First-principles data

Compound	Space group	Method	Absorption cross section per unit volume of a small sphere in water from 400 to 700 nm [μm²/μm³]	Absorption cross section per unit volume of a small sphere in water from 700 to 1350 nm [μm²/μm³]
Pt2PdSi	Cmcm	DFT-r2SCAN	18	5.5
MnPtCuZn	F-43m	DFT-r2SCAN	14	4.8
hafnium niobium nitride (Hf4NbN5)	I4/m	DFT-r2SCAN	32	1.7
intermetallic La3Pd5	P-62m	DFT-r2SCAN	15	7.8
intermetallic Mg2In5	P4/mbm	DFT-r2SCAN	7.0	1.1
strontium niobium oxide (SrNb4O6)	P4/mmm	DFT-r2SCAN	17	6.3
intermetallic SrPtIn3	I4mm	DFT-r2SCAN	23	4.7
AsSe5	Cm	r2SCAN+rVV10	7.1	5.1
intermetallic La7Zn3	C2/m	DFT-r2SCAN	17	3.6
lanthanum rhodium iridium boride (La2RhIr4B4)	Fmmm	DFT-r2SCAN	13	4.2
Sc3Pd	Pnma	DFT-r2SCAN	21	5.2
strontium ruthenium zinc boride (SrRu2Zn2B)	P4/mmm	DFT-r2SCAN	17	9.2
intermetallic La4Mg3Sn	R-3m	DFT-r2SCAN	17	4.8
Sr3Rh4Sb4	I-43m	DFT-r2SCAN	19	6.5
stage-2 LiC12	-	r2SCAN+rVV10	19	24
Mg2InN	Cmcm	DFT-r2SCAN	15	3.3
LaCuSn	P63/mmc	DFT-r2SCAN	17	5.4
intermetallic Ir6ZnGa5	Cmmm	DFT-r2SCAN	14	6.1
intermetallic Mg5Pt4Cu	P4/mmm	DFT-r2SCAN	19	3.8
In8Ga3Sn4	P-4m2	DFT-r2SCAN	4.2	1.0
lanthanum silver aluminum germanide (LaAgAl4Ge2)	R-3m	DFT-r2SCAN	11	4.8
Cu4Au3Ga2	C2/m	DFT-r2SCAN	20	2.5
Y2GaAlGe	Pmmn	DFT-r2SCAN	18	6.0
CsCl-type MgAg	-	DFT-r2SCAN	11	3.1
intermetallic Th2OsAg	P21/m	DFT-r2SCAN	13	5.4
vanadium molybdenum arsenide (V6Mo5As)	Immm	DFT-r2SCAN	8.4	3.1
intermetallic Zr4NiAg	P4/mcc	DFT-r2SCAN	17	3.9
lanthanum palladium silicide (La2PdSi)	Amm2	DFT-r2SCAN	19	5.5
Y8P4S3	C2/m	DFT-r2SCAN	19	15
intermetallic ScPtCu2	I4/mmm	DFT-r2SCAN	9.8	8.3
intermetallic Mg2IrPt	P4/mmm	DFT-r2SCAN	20	4.7
intermetallic AgZn5	Amm2	DFT-r2SCAN	6.6	3.5